Calculated properties

According to PBE+D3(BJ), Zr2Pd3AlCl2 (space group I-4m2, tetragonal) (2 GPa) has an electronic density of states near the Fermi level (within about 0.2 eV) of 0.535 states/eV per atom.
According to LDA (VWN), TaMoP2Cl2 (space group P-6m2) has an electronic density of states near the Fermi level (within about 0.2 eV) of 0.658 states/eV per atom.
According to PBE, a 2D slab of ZrSnS2Se2 (in-plane εxx = εyy = +2.4%) has an electronic density of states near the Fermi level (within about 0.2 eV) of 0.173 states/eV per atom, an E_strained − E_unstrained of 10.09 meV/atom and an average in-plane stress (tensile positive) of 1.597 N/m.
According to PBEsol, HfZrTi2N4 (space group Cmmm, orthorhombic) (+4.5% (001) biaxial strain, out-of-plane dimension fixed) has an electronic density of states near the Fermi level (within about 0.2 eV) of 0.484 states/eV per atom.
According to r2SCAN, YbIn2Sb2 (space group P-3m1, trigonal) has an electronic density of states near the Fermi level (within about 0.2 eV) of 0.519 states/eV per atom.
According to PBE, Ta2VMoP4 (space group Pm, monoclinic) (uniaxial strain ∥ [010]: +1%) has an electronic density of states near the Fermi level (within about 0.2 eV) of 0.397 states/eV per atom, an E_strained − E_unstrained of 0.893 meV/atom and an applied uniaxial stress (σ > 0 for tension) of 1.882 GPa.
At the LDA+SOC level, body-centered cubic tungsten shows an electronic density of states near the Fermi level (within about 0.2 eV) of 0.456 states/eV per atom and a ⟨vF⟩ of 7.735 10⁵ m/s.
At the PBE+D4 level, sc arsenic (remark: doubtful) shows an electronic density of states near the Fermi level (within about 0.2 eV) of 0.421 states/eV per atom.
At the PBEsol level, MgGePAs (space group R3m) shows an electronic density of states near the Fermi level (within about 0.2 eV) of 0.355 states/eV per atom and a ⟨vF⟩ of 3.327 10⁵ m/s.
At the PBEsol level, Ti3Nb2N5 (space group R-3m, rhombohedral) ((10-10) biaxial strain, ε = +0.8%) shows an electronic density of states near the Fermi level (within about 0.2 eV) of 0.414 states/eV per atom, an E_strained − E_unstrained of 2.236 meV/atom and a mean biaxial stress (tension positive) of 4.505 GPa.
At the optB88-vdW level, Al3P2As (space group P-3m1, trigonal) shows an electronic density of states near the Fermi level (within about 0.2 eV) of 0.292 states/eV per atom.
According to PBEsol, TiScAl2O6 (space group R3, rhombohedral) has an electronic density of states near the Fermi level (within about 0.2 eV) of 0.513 states/eV per atom, a spin polarization near the Fermi level of 99.99 % and a maximum spin magnetic moment on a single atom of 0.639 μ_B.
According to r²SCAN+rVV10, PbSiPAs (space group R3m, rhombohedral) (8 GPa) (remark: doubtful) has an electronic density of states near the Fermi level (within about 0.2 eV) of 0.265 states/eV per atom.
At the WC level, FeNi5 (space group P-3m1) shows an electronic density of states near the Fermi level (within about 0.2 eV) of 1.391 states/eV per atom, a spin polarization near the Fermi level of -73.13 % and a maximum spin magnetic moment on a single atom of 2.530 μ_B.
At the rVV10 level, CuZn (space group Pm-3m, cubic) (in the unit cell of AuZn) shows an electronic density of states near the Fermi level (within about 0.2 eV) of 0.296 states/eV per atom and a ⟨vF⟩ of 12.44 10⁵ m/s.
At the PBEsol level, ordered HgS0.2Te0.8 (space group I4/mmm, tetragonal) shows an electronic density of states near the Fermi level (within about 0.2 eV) of 0.597 states/eV per atom.
At the PBEsol level, NbSiC2 (space group P6_3mc, hexagonal) shows an electronic density of states near the Fermi level (within about 0.2 eV) of 0.403 states/eV per atom, a GH of 81.95 GPa, a Hill Young's modulus EH of 216.4 GPa, a c11 of 367.7 GPa, a c12 of 114.2 GPa and a c13 of 112.2 GPa.
According to revPBE, B2 rhodium aluminide (space group Pm-3m, cubic) has an electronic density of states near the Fermi level (within about 0.2 eV) of 0.269 states/eV per atom and a ⟨vF⟩ of 5.735 10⁵ m/s.
According to PBE, WMoGe2Si2 (space group Cmmm, orthorhombic) ([100], [010] shear strain component = +1.5%) has an electronic density of states near the Fermi level (within about 0.2 eV) of 0.165 states/eV per atom, an E_strained − E_unstrained of 1.761 meV/atom and a shear stress σs of 2.542 GPa.
At the PBE level, Y2PCl3 (space group P4/mmm, tetragonal) (+1.5% (100) biaxial strain, out-of-plane dimension fixed) (remark: doubtful) shows an electronic density of states near the Fermi level (within about 0.2 eV) of 0.255 states/eV per atom.
According to PBEsol, WAl3 (space group I4/mmm, tetragonal) has an electronic density of states near the Fermi level (within about 0.2 eV) of 0.663 states/eV per atom and a ⟨vF⟩ of 3.923 10⁵ m/s.
According to PBE, Sc4BN5 (space group R-3m, rhombohedral) has an electronic density of states near the Fermi level (within about 0.2 eV) of 0.013 states/eV per atom.
At the r2SCAN level, Mn3Fe3GaGe (space group P4mm, tetragonal) (+2.25% (001) biaxial strain, out-of-plane dimension fixed) shows an electronic density of states near the Fermi level (within about 0.2 eV) of 0.716 states/eV per atom, a spin polarization near the Fermi level of -74.83 % and a maximum spin magnetic moment on a single atom of 3.069 μ_B.
According to PBEsol, HfTaC2 (space group P4/mmm, tetragonal) (5 GPa) has an electronic density of states near the Fermi level (within about 0.2 eV) of 0.270 states/eV per atom.